Computed values

Q: What does HSE06 on r²SCAN+rVV10 geometries give for planar-constrained hexagonal h-AlN with 33.3% of the cations replaced by Lu (epitaxially strained to the (0001) plane of the wurtzite phase at 0% biaxial strain, single Al32Lu16N48 SQS) (remark: not checked against measurements)?
A: The highest filled level relative to the wurtzite film's (aligned at the anions) is 1.25 eV and the lowest empty level relative to the wurtzite film's (aligned at the anions) is -0.48 eV.